formula, space group, functional, E_f [eV/atom]
Ga5Al3PSb7, Pmm2, PET-OMAD-S (machine-learned potential), -0.1